| Compound | Symmetry | Method | Remark | Enthalpy of formation [eV per atom] |
|---|---|---|---|---|
| Sc4C3P | R-3m | WC | doubtful: it includes the strain energy of another functional's geometry | -0.60 |